Relaxed structures from a DFT study of Ta on Al's site near the interface of amorphous Al2O3 on amorphous InGa3Zn2O8

They can include metastable forms and reference structures, such as a clean host or a free molecule. Learned potentials proposed many of the starting structures, and made any amorphous part.

A periodic cell (Al51Ga30In10O158TaZn20, charge +1, net moment 1 μB), relaxed in r2SCAN:
270
Lattice="11 0 0 0 11 0 0 0 25.3497" pbc="T T T"
O 7.865 9.378 0.202
Ga 8.329 3.913 0.267
O 0.286 9.919 0.278
In 2.509 3.909 0.45
Zn 7.544 0.317 0.65
Zn 3.618 0.678 0.704
O 5.584 7.198 0.661
Ga 5.53 5.24 0.944
Ga 9.589 9.101 0.914
Ga 3.454 7.361 0.985
O 3.679 5.483 1.148
O 8.967 5.484 1.091
O 5.817 3.208 1.197
O 1.529 7.744 1.182
In 0.007 6.205 1.255
O 8.998 2.836 1.612
O 3.015 2.295 1.677
Zn 10.936 2.87 1.729
O 3.311 10.078 1.705
O 0.383 0.993 1.782
Zn 1.453 9.714 1.897
O 6.273 0.352 2.144
O 8.995 10.566 2.099
O 0.822 4.465 2.304
O 9.872 7.8 2.31
Ga 6.042 2.091 2.603
Zn 8.305 6.405 2.713
O 6.022 5.515 2.768
O 3.956 7.815 2.767
O 7.263 8.005 3.031
Ga 10.284 0.369 3.159
Zn 8.71 3.664 3.292
Ga 5.643 7.284 3.329
Ga 3.88 9.849 3.426
In 7.304 10.018 3.421
Ga 2.833 2.004 3.455
O 0.384 9.825 3.586
O 0.962 6.716 3.829
O 7.284 2.447 3.921
O 4.657 2.535 3.853
Zn 4.791 4.572 3.88
Ga 10.719 8.063 3.944
O 2.891 0.329 4.108
Ga 1.289 4.814 4.06
O 10.016 1.883 4.247
O 8.741 5.267 4.259
Zn 2.807 7.133 4.29
O 5.45 9.764 4.373
O 1.763 2.945 4.572
O 3.126 5.216 4.657
O 8.69 10.691 4.878
O 2.989 8.894 5.025
Zn 1.627 10.31 5.086
Ga 8.325 1.531 5.185
O 5.226 7.208 5.156
Ga 5.494 2.446 5.552
O 5.914 4.256 5.59
O 10.097 8.017 5.643
Zn 10.731 2.914 5.824
O 0.54 4.714 5.804
Ga 4.672 8.844 5.944
O 6.684 1.163 6.121
In 7.829 5.022 6.156
O 8.77 2.908 6.447
Zn 4.835 5.838 6.395
In 2.458 3.876 6.516
Zn 10.776 6.326 6.594
In 9.128 9.577 6.65
O 4.047 2.413 6.726
O 0.634 10.325 6.688
O 4.577 10.435 6.977
O 7.109 9.143 7.185
O 0.964 2.46 7.411
Ga 6.357 10.808 7.378
O 9.188 5.784 7.461
O 1.332 7.051 7.523
Zn 1.681 0.656 7.571
O 6.35 5.956 7.643
O 3.67 5.074 7.741
O 4.27 8.022 7.74
Ga 0.884 8.771 7.751
O 8.819 0.274 8.022
Ga 4.464 1.907 8.442
In 8.028 2.248 8.384
O 10.136 8.942 8.476
Zn 2.95 6.726 8.635
Ga 3.908 9.748 8.641
O 6.143 1.154 8.702
In 6.218 7.789 8.742
O 3.158 0.711 8.852
O 2.097 9.429 8.92
Ga 5.47 4.8 8.95
Ga 0.37 2.68 9.183
O 7.148 3.976 9.183
Zn 8.782 5.158 9.214
O 9.651 3.217 9.478
O 5.511 9.662 9.631
O 4.514 3.261 9.68
Ga 9.589 10.893 9.704
O 0.216 0.867 9.786
O 1.631 3.877 9.828
O 4.9 6.282 9.936
O 7.831 7.25 9.944
Ga 9.545 7.887 9.863
Zn 1.888 10.973 10.247
O 10.184 6.242 10.285
Zn 6.329 0.21 10.542
O 8.232 0.935 10.587
O 2.338 6.916 10.706
Ga 3.092 3.269 10.832
O 9.788 9.444 10.968
In 0.872 5.45 11.078
O 2.974 9.798 11.307
O 2.472 1.644 11.511
In 9.002 2.663 11.513
Zn 7.676 6.324 11.691
Ga 4.261 6.417 11.68
O 10.899 3.701 11.912
O 5.31 0.996 12.034
O 3.435 4.66 12.035
Ga 2.172 8.338 11.957
O 8.122 4.488 12.143
O 5.937 6.928 12.388
Zn 3.735 0.053 12.503
Ga 1.188 1.273 12.79
Ga 9.768 8.994 12.765
O 10.374 1.577 13.026
O 3.437 7.509 13.048
O 8.387 7.804 12.974
O 0.553 8.22 12.951
O 0.654 5.537 13.307
Ga 6.123 1.808 13.416
Ga 6.623 8.239 13.525
O 7.96 2.091 13.589
O 1.973 10.836 13.555
O 5.9 3.629 13.683
Zn 4.062 4.16 13.75
Ta 0.047 3.766 13.806
Al 7.653 4.12 13.796
O 6.496 10.039 13.812
O 1.611 2.658 13.954
Al 0.693 7.001 14.266
O 9.702 10.083 14.271
Ga 9.322 0.973 14.546
O 9.343 4.042 14.629
O 7.415 5.628 14.782
Al 3.733 7.536 14.857
O 4.178 5.717 15.023
O 5.747 7.632 15.135
O 5.508 1.358 15.161
O 10.27 7.267 15.235
O 3.403 9.294 15.207
O 2.066 6.839 15.297
Al 2.03 10.421 15.262
Al 6.439 10.828 15.358
O 3.321 3.441 15.565
O 10.561 2.099 15.666
O 0.909 4.31 15.67
Al 5.836 5.829 15.671
Al 8.704 6.508 15.734
Al 9.925 9.017 15.745
Al 1.632 2.553 15.843
O 8.073 0.355 15.925
Al 2.572 5.176 15.854
O 2.297 0.956 16.066
O 8.289 8.27 16.089
O 0.591 9.675 16.076
Al 4.82 2.696 16.213
Al 9.695 3.525 16.461
O 5.811 4.157 16.519
O 5.75 9.8 16.58
Al 6.634 8.244 16.789
O 8.996 5.173 16.912
Al 4.098 9.325 16.881
O 8.069 2.841 16.989
O 4.1 7.597 17.069
O 6.768 6.396 17.186
Al 7.324 4.432 17.405
Al 7.986 1.169 17.53
O 2.611 5.292 17.603
O 2.849 10.187 17.633
O 4.359 1.931 17.696
O 1.598 2.625 17.76
Al 1.098 9.614 17.842
Al 2.723 1.012 17.957
O 10.351 3.468 18.186
Al 2.9 6.957 18.178
O 1.456 7.939 18.242
O 10.307 9.132 18.314
O 6.584 0.582 18.377
Al 1.299 4.359 18.433
O 9.457 0.844 18.455
O 6.944 8.535 18.517
O 0.966 0.269 18.598
Al 10.995 1.838 18.594
O 0.189 5.724 18.593
Al 9.539 5.064 18.989
Al 7.328 6.839 18.987
Al 10.819 7.445 19.014
O 7.594 4.766 19.112
O 9.07 6.85 19.11
Al 5.201 1.528 19.25
Al 9.552 10.313 19.413
O 4.706 9.338 19.54
Al 6.431 9.987 19.535
O 3.408 0.936 19.698
O 3.518 6.776 19.794
O 1.98 4.268 20.122
O 6.014 6.409 20.096
O 6.06 2.852 20.177
O 0.56 1.954 20.276
O 8.06 10.226 20.264
Al 1.094 0.195 20.51
O 5.693 0.409 20.638
Al 6.209 4.653 20.552
Al 4.949 7.828 20.569
O 2.149 9.744 20.593
O 9.9 4.705 20.694
O 0.262 7.467 20.732
Al 3.849 10.454 20.688
O 10.528 10.416 20.835
Al 3.039 5.509 20.893
Al 1.417 3.039 21.3
O 6.36 8.716 21.344
O 4.459 4.581 21.398
Al 6.675 1.701 21.56
Al 0.15 5.814 21.608
Al 1.796 8.178 21.56
O 8.354 2.378 21.945
O 3.69 8.247 21.853
Al 7.699 9.652 21.911
O 7.272 4.894 22.029
O 1.907 6.278 21.994
Al 8.938 4.224 22.117
O 1.11 0.464 22.299
O 2.791 2.463 22.29
O 0.53 4.012 22.429
O 3.971 10.922 22.505
Al 10.707 10.247 22.635
Al 4.234 3.396 22.693
O 9.176 9.092 22.738
O 7.103 0.152 22.784
O 9.845 5.982 22.831
O 5.717 2.465 22.868
O 0.898 8.877 23.047
Al 2.581 0.842 23.084
O 5.076 6.412 23.336
Al 6.644 5.787 23.432
Al 4.278 7.923 23.462
Al 5.447 10.826 23.519
Al 8.745 1.723 23.561
Al 9.325 7.488 23.551
O 10.065 0.568 23.919
O 9.334 3.599 23.921
O 7.64 7.145 23.995
Al 0.1 3.987 24.1
O 5.494 9.138 24.06
O 4.117 3.512 24.449
O 2.963 8.041 24.619
O 2.171 0.57 24.733
Al 5.759 2.595 24.776
O 6.707 4.617 24.816
Al 1.136 8.417 24.786
O 5.18 0.864 24.915
O 7.579 1.959 24.883
O 0.969 5.203 24.998
O 10.348 7.724 24.981
Al 6.652 8.214 25.046
O 0.593 2.629 25.114
Al 0.473 0.777 25.273

A periodic cell (Al51Ga30In10O158TaZn20, charge +2), relaxed in HSE06:
270
Lattice="11 0 0 0 11 0 0 0 25.3497" pbc="T T T"
O 7.86 9.368 0.209
Ga 8.334 3.932 0.259
O 0.285 9.922 0.279
In 2.532 3.907 0.412
Zn 7.468 0.29 0.606
O 5.592 7.202 0.64
Zn 3.611 0.695 0.69
Ga 5.539 5.252 0.924
Ga 9.587 9.103 0.914
Ga 3.461 7.352 0.959
O 3.688 5.48 1.112
O 8.965 5.5 1.087
O 5.831 3.206 1.189
In 10.996 6.211 1.227
O 1.532 7.734 1.162
O 9.001 2.871 1.614
O 3.004 2.321 1.678
Zn 10.944 2.901 1.685
O 3.299 10.126 1.741
O 0.374 1.019 1.752
Zn 1.458 9.691 1.882
O 8.998 10.545 2.123
O 6.286 0.362 2.162
O 0.768 4.505 2.334
O 9.888 7.8 2.311
Ga 6.056 2.099 2.599
Zn 8.314 6.421 2.715
O 3.962 7.827 2.732
O 6.009 5.53 2.75
O 7.261 8.012 3.046
Ga 10.302 0.386 3.115
Zn 8.679 3.674 3.289
Ga 5.637 7.298 3.305
Ga 3.882 9.899 3.444
In 7.308 10.017 3.415
Ga 2.84 2.026 3.454
O 0.385 9.843 3.58
O 4.669 2.551 3.847
O 7.279 2.437 3.943
Zn 4.791 4.585 3.866
O 0.971 6.751 3.883
Ga 10.721 8.087 3.944
O 2.896 0.369 4.142
Ga 1.286 4.849 4.065
O 10.019 1.828 4.275
O 8.711 5.267 4.267
Zn 2.829 7.153 4.253
O 5.455 9.777 4.371
O 1.771 2.971 4.571
O 3.13 5.227 4.653
O 8.607 10.674 4.937
O 2.995 8.919 5.001
O 5.197 7.223 5.134
Zn 1.621 10.319 5.081
Ga 8.329 1.52 5.197
Ga 5.511 2.471 5.539
O 5.924 4.278 5.585
O 10.077 8.038 5.636
Zn 10.735 2.928 5.817
O 0.551 4.721 5.81
Ga 4.66 8.854 5.927
O 6.692 1.218 6.18
In 7.819 5.02 6.153
Zn 4.828 5.856 6.383
O 8.783 2.901 6.452
In 2.467 3.872 6.488
Zn 10.768 6.34 6.581
O 4.075 2.449 6.725
In 9.102 9.564 6.661
O 0.643 10.318 6.695
O 4.585 10.434 6.97
O 7.108 9.159 7.238
O 0.969 2.494 7.433
O 9.174 5.772 7.441
Ga 6.349 10.819 7.377
O 6.322 5.979 7.648
O 1.293 7.071 7.559
Zn 1.589 0.66 7.651
O 3.647 5.081 7.72
O 4.249 8.033 7.731
Ga 0.872 8.79 7.78
O 8.82 0.28 8.034
Ga 4.46 1.909 8.43
In 8.015 2.236 8.368
O 10.115 8.947 8.477
Zn 2.925 6.723 8.632
Ga 3.895 9.757 8.62
O 6.131 1.147 8.722
O 3.156 0.716 8.83
In 6.18 7.797 8.751
Ga 5.434 4.809 8.93
O 2.093 9.451 8.937
O 7.114 3.964 9.101
Ga 0.35 2.703 9.193
Zn 8.752 5.153 9.189
O 9.622 3.199 9.488
O 5.475 9.659 9.638
O 0.238 0.857 9.71
O 4.471 3.27 9.657
Ga 9.596 10.907 9.704
O 1.585 3.89 9.885
O 4.869 6.278 9.94
O 7.801 7.256 9.931
Ga 9.508 7.896 9.855
Zn 1.944 0.016 10.28
O 10.139 6.252 10.282
Zn 6.305 0.214 10.551
O 8.243 0.936 10.593
O 2.281 6.88 10.719
Ga 3.074 3.278 10.841
O 9.771 9.449 10.957
In 0.799 5.455 11.109
O 2.935 9.787 11.358
O 2.442 1.654 11.505
In 8.993 2.653 11.535
Zn 7.667 6.333 11.694
Ga 4.269 6.39 11.698
O 10.831 3.714 11.943
O 3.485 4.635 12.045
Ga 2.163 8.297 11.959
O 5.304 0.957 12.074
O 8.077 4.47 12.117
O 5.934 6.931 12.391
Zn 3.788 10.935 12.598
Ga 9.77 8.984 12.755
Ga 1.253 1.265 12.86
O 8.374 7.82 12.95
O 0.537 8.189 12.935
O 10.43 1.57 13.039
O 3.439 7.489 13.046
O 0.648 5.509 13.311
Ga 6.142 1.784 13.435
O 7.983 2.049 13.538
Ga 6.622 8.229 13.543
O 2.026 10.835 13.622
O 5.921 3.599 13.703
Ta 0.039 3.732 13.832
Al 7.649 4.137 13.788
Zn 4.087 4.153 13.774
O 6.471 10.027 13.83
O 1.643 2.682 13.966
Al 0.685 6.975 14.263
O 9.708 10.078 14.251
Ga 9.333 0.967 14.533
O 9.324 4.028 14.614
O 7.416 5.639 14.775
Al 3.735 7.527 14.868
O 4.186 5.717 15.03
O 5.758 7.627 15.146
O 5.522 1.351 15.174
O 10.258 7.259 15.217
O 3.436 9.28 15.216
O 2.065 6.832 15.284
Al 2.067 10.41 15.338
Al 6.444 10.817 15.379
O 10.567 2.128 15.627
O 3.338 3.45 15.583
O 0.913 4.314 15.666
Al 5.843 5.831 15.683
Al 9.934 9.009 15.719
Al 8.694 6.508 15.752
O 8.084 0.36 15.913
Al 1.658 2.576 15.86
Al 2.576 5.181 15.861
O 2.3 0.978 16.081
O 8.303 8.277 16.088
O 0.584 9.669 16.083
Al 4.834 2.696 16.229
Al 9.694 3.52 16.467
O 5.825 4.159 16.524
O 5.761 9.786 16.598
Al 6.655 8.241 16.799
O 9.003 5.163 16.905
Al 4.116 9.3 16.91
O 8.076 2.834 16.991
O 4.095 7.572 17.068
O 6.798 6.394 17.178
Al 7.338 4.424 17.406
Al 7.996 1.163 17.53
O 2.603 5.289 17.605
O 2.826 10.18 17.575
O 4.365 1.927 17.703
O 1.599 2.631 17.768
Al 1.083 9.604 17.853
Al 2.725 1.01 17.959
O 10.353 3.463 18.186
Al 2.894 6.947 18.183
O 1.458 7.933 18.251
O 10.318 9.125 18.339
O 6.596 0.579 18.375
O 9.474 0.839 18.441
Al 1.3 4.357 18.443
O 6.949 8.516 18.525
O 0.976 0.267 18.6
Al 0.005 1.838 18.599
O 0.192 5.717 18.606
Al 9.546 5.059 18.998
Al 7.337 6.824 18.993
Al 10.821 7.439 19.026
O 7.598 4.763 19.11
O 9.077 6.838 19.108
Al 5.213 1.511 19.248
Al 9.564 10.319 19.413
O 4.696 9.332 19.503
Al 6.436 9.965 19.552
O 3.417 0.913 19.685
O 3.53 6.764 19.79
O 1.989 4.27 20.126
O 6.022 6.4 20.1
O 6.066 2.841 20.182
O 0.575 1.953 20.275
O 8.071 10.236 20.256
Al 1.101 0.193 20.509
Al 4.951 7.823 20.544
O 5.696 0.397 20.634
Al 6.212 4.643 20.555
O 2.148 9.738 20.589
O 9.903 4.702 20.701
O 0.263 7.459 20.74
Al 3.851 10.436 20.68
O 10.532 10.425 20.836
Al 3.05 5.507 20.897
Al 1.427 3.039 21.297
O 6.362 8.744 21.29
O 4.466 4.573 21.404
Al 6.687 1.69 21.555
Al 0.161 5.807 21.607
Al 1.795 8.175 21.556
O 3.7 8.258 21.834
Al 7.706 9.658 21.895
O 8.358 2.381 21.951
O 7.274 4.889 22.031
O 1.918 6.284 21.99
Al 8.939 4.223 22.117
O 1.112 0.46 22.295
O 2.795 2.457 22.284
O 0.546 4.018 22.423
O 3.972 10.922 22.497
Al 10.71 10.248 22.629
Al 4.247 3.373 22.68
O 9.177 9.093 22.728
O 7.108 0.148 22.772
O 9.862 5.977 22.838
O 5.72 2.437 22.866
O 0.896 8.876 23.043
Al 2.581 0.837 23.071
O 5.086 6.432 23.326
Al 6.646 5.792 23.422
Al 4.282 7.939 23.445
Al 9.337 7.49 23.537
Al 5.452 10.837 23.495
Al 8.758 1.734 23.562
O 10.071 0.572 23.912
O 9.341 3.603 23.922
O 7.649 7.149 23.971
O 5.507 9.146 24.032
Al 0.106 3.994 24.086
O 4.131 3.492 24.435
O 2.973 8.058 24.612
O 2.174 0.574 24.721
Al 5.773 2.585 24.768
O 6.712 4.628 24.813
Al 1.136 8.425 24.777
O 5.207 0.846 24.923
O 7.589 1.958 24.878
O 0.977 5.186 25.008
O 10.347 7.734 24.976
Al 6.655 8.21 25.017
O 0.605 2.634 25.093
Al 0.475 0.782 25.253

A periodic cell (Al51Ga30In10O158TaZn20, charge +1, net moment 1 μB), relaxed in HSE06:
270
Lattice="11 0 0 0 11 0 0 0 25.3497" pbc="T T T"
O 7.87 9.369 0.193
Ga 8.337 3.944 0.256
O 0.285 9.92 0.268
In 2.527 3.91 0.421
Zn 7.526 0.302 0.632
O 5.585 7.199 0.617
Zn 3.608 0.689 0.693
Ga 5.535 5.25 0.924
Ga 9.59 9.098 0.907
Ga 3.463 7.359 0.957
O 3.685 5.485 1.104
O 8.973 5.509 1.074
O 5.825 3.207 1.183
In 0.007 6.211 1.235
O 1.534 7.739 1.154
O 9.006 2.873 1.595
O 3.002 2.315 1.671
Zn 10.948 2.888 1.691
O 3.301 10.106 1.722
O 0.369 1.005 1.753
Zn 1.452 9.704 1.881
O 6.29 0.361 2.148
O 8.998 10.555 2.099
O 0.79 4.492 2.312
O 9.888 7.804 2.301
Ga 6.056 2.099 2.594
O 6.009 5.533 2.743
Zn 8.313 6.417 2.71
O 3.967 7.821 2.729
O 7.26 8.016 3.012
Ga 10.29 0.381 3.13
Zn 8.71 3.655 3.295
Ga 5.643 7.3 3.314
Ga 3.882 9.879 3.43
In 7.309 10.019 3.414
Ga 2.845 2.022 3.452
O 0.384 9.84 3.575
O 4.671 2.545 3.84
O 0.971 6.743 3.839
O 7.289 2.439 3.918
Zn 4.801 4.583 3.874
Ga 10.723 8.08 3.938
O 2.897 0.355 4.116
Ga 1.292 4.838 4.053
O 10.012 1.861 4.249
O 8.714 5.266 4.251
Zn 2.824 7.145 4.252
O 5.456 9.756 4.353
O 1.774 2.968 4.559
O 3.13 5.228 4.638
O 8.651 10.681 4.897
O 3.002 8.909 4.992
O 5.211 7.212 5.135
Zn 1.63 10.312 5.079
Ga 8.321 1.522 5.187
Ga 5.494 2.458 5.545
O 5.92 4.264 5.58
O 10.077 8.031 5.626
Zn 10.722 2.933 5.825
O 0.545 4.725 5.79
Ga 4.672 8.847 5.927
O 6.676 1.181 6.127
In 7.824 5.016 6.144
O 8.766 2.901 6.443
Zn 4.838 5.848 6.393
In 2.458 3.879 6.493
Zn 10.771 6.339 6.583
O 4.055 2.435 6.72
In 9.11 9.568 6.653
O 0.656 10.316 6.693
O 4.587 10.431 6.961
O 7.105 9.15 7.202
O 0.963 2.499 7.42
O 9.18 5.765 7.436
Ga 6.357 10.815 7.373
O 1.306 7.068 7.544
Zn 1.609 0.674 7.624
O 6.338 5.962 7.647
O 3.65 5.079 7.72
O 4.266 8.025 7.72
Ga 0.878 8.787 7.78
O 8.805 0.276 8.027
Ga 4.454 1.907 8.429
In 8.021 2.249 8.378
O 10.122 8.943 8.474
Zn 2.936 6.726 8.624
Ga 3.905 9.753 8.615
O 6.133 1.155 8.7
In 6.199 7.793 8.742
O 3.155 0.706 8.833
Ga 5.454 4.805 8.947
O 2.11 9.42 8.941
Ga 0.357 2.699 9.19
O 7.13 3.97 9.156
Zn 8.763 5.164 9.192
O 9.634 3.212 9.484
O 5.491 9.661 9.623
O 0.234 0.857 9.719
O 4.479 3.265 9.661
Ga 9.588 10.908 9.704
O 1.6 3.88 9.886
O 4.881 6.282 9.937
O 7.812 7.249 9.936
Ga 9.52 7.897 9.861
O 10.16 6.254 10.286
Zn 1.92 10.987 10.262
Zn 6.316 0.218 10.54
O 8.239 0.944 10.596
O 2.315 6.887 10.739
Ga 3.084 3.269 10.846
O 9.773 9.447 10.966
In 0.822 5.455 11.1
O 2.937 9.79 11.357
O 2.461 1.642 11.524
In 8.98 2.676 11.519
Zn 7.656 6.333 11.698
Ga 4.252 6.403 11.688
O 10.84 3.717 11.942
O 3.483 4.638 12.047
Ga 2.164 8.31 11.977
O 5.318 0.973 12.069
O 8.081 4.481 12.15
O 5.921 6.942 12.394
Zn 3.755 0.006 12.549
Ga 1.223 1.264 12.842
Ga 9.764 8.983 12.759
O 8.371 7.814 12.974
O 0.538 8.194 12.956
O 10.408 1.588 13.053
O 3.431 7.49 13.068
O 0.66 5.506 13.322
Ga 6.138 1.787 13.444
Ga 6.614 8.235 13.543
O 7.974 2.072 13.584
O 2.001 10.838 13.614
O 5.913 3.602 13.73
Ta 0.038 3.736 13.825
Al 7.652 4.118 13.811
Zn 4.084 4.161 13.772
O 6.483 10.03 13.846
O 1.628 2.672 13.972
Al 0.689 6.974 14.27
O 9.703 10.08 14.262
Ga 9.327 0.972 14.547
O 9.338 4.041 14.638
O 7.414 5.623 14.801
Al 3.727 7.523 14.878
O 4.18 5.713 15.047
O 5.516 1.349 15.186
O 10.261 7.255 15.227
O 5.755 7.623 15.155
O 3.416 9.277 15.231
O 2.059 6.824 15.305
Al 2.05 10.409 15.32
Al 6.441 10.819 15.389
O 3.328 3.442 15.588
O 10.564 2.114 15.657
O 0.904 4.303 15.688
Al 5.838 5.826 15.694
Al 9.93 9.006 15.717
Al 8.699 6.503 15.751
O 8.08 0.357 15.931
Al 1.643 2.562 15.862
Al 2.569 5.169 15.87
O 2.294 0.965 16.088
O 8.303 8.268 16.101
O 0.58 9.666 16.091
Al 4.827 2.695 16.231
Al 9.706 3.529 16.471
O 5.817 4.155 16.544
O 5.753 9.785 16.604
Al 6.648 8.238 16.799
O 9.006 5.171 16.925
Al 4.106 9.302 16.912
O 8.084 2.842 17
O 4.092 7.575 17.079
O 6.786 6.392 17.194
Al 7.337 4.428 17.411
Al 7.996 1.17 17.536
O 2.599 5.285 17.615
O 2.831 10.178 17.607
O 4.36 1.924 17.708
O 1.599 2.623 17.775
Al 1.085 9.604 17.858
Al 2.723 1.007 17.963
O 10.363 3.47 18.195
Al 2.889 6.945 18.186
O 1.455 7.933 18.257
O 6.595 0.583 18.38
Al 1.288 4.354 18.442
O 10.318 9.127 18.351
O 9.47 0.846 18.453
O 6.946 8.519 18.527
O 0.97 0.265 18.606
Al 0.006 1.838 18.6
O 0.189 5.724 18.611
Al 9.541 5.066 18.998
Al 7.333 6.828 18.996
Al 10.817 7.444 19.032
O 7.597 4.763 19.118
O 9.072 6.843 19.122
Al 5.21 1.512 19.251
Al 9.563 10.324 19.419
O 4.698 9.332 19.515
Al 6.434 9.967 19.552
O 3.412 0.916 19.694
O 3.527 6.766 19.793
O 1.981 4.271 20.128
O 6.019 6.401 20.103
O 6.065 2.842 20.181
O 0.571 1.953 20.278
O 8.069 10.236 20.258
Al 1.099 0.195 20.512
O 5.696 0.399 20.636
Al 6.212 4.643 20.555
Al 4.951 7.823 20.551
O 2.143 9.738 20.59
O 9.903 4.701 20.701
O 0.262 7.46 20.745
Al 3.847 10.435 20.684
O 10.529 10.43 20.842
Al 3.046 5.505 20.895
Al 1.425 3.039 21.299
O 6.364 8.74 21.297
O 4.462 4.569 21.397
Al 6.684 1.692 21.555
Al 0.16 5.806 21.607
Al 1.795 8.175 21.558
O 3.697 8.264 21.835
O 8.356 2.381 21.948
Al 7.705 9.659 21.899
O 7.273 4.889 22.029
O 1.917 6.283 21.99
Al 8.938 4.226 22.117
O 1.114 0.462 22.297
O 2.794 2.459 22.286
O 0.544 4.018 22.424
O 3.971 10.923 22.496
Al 10.71 10.25 22.633
Al 4.245 3.377 22.681
O 9.177 9.093 22.727
O 7.106 0.15 22.771
O 9.855 5.978 22.832
O 5.72 2.443 22.864
O 0.898 8.879 23.041
Al 2.583 0.838 23.075
O 5.086 6.432 23.298
Al 6.645 5.794 23.42
Al 4.286 7.938 23.444
Al 9.336 7.49 23.536
Al 5.451 10.839 23.499
Al 8.753 1.735 23.56
O 10.067 0.573 23.909
O 9.339 3.603 23.917
O 7.647 7.152 23.966
O 5.508 9.147 24.03
Al 0.105 3.989 24.088
O 4.129 3.502 24.434
O 2.973 8.056 24.603
O 2.17 0.57 24.721
Al 5.768 2.583 24.769
O 6.714 4.633 24.81
Al 1.138 8.424 24.775
O 5.184 0.856 24.91
O 7.583 1.953 24.873
O 0.975 5.186 25.001
O 10.352 7.73 24.968
Al 6.659 8.216 25.017
O 0.602 2.628 25.09
Al 0.473 0.779 25.255
